DFT results

MS2 gives zinc-blende SiGe in F-43m (remark: doubtful: it includes the strain energy of another functional's geometry) a ΔE (vs. Imm2 phase) of 15.35 meV/atom.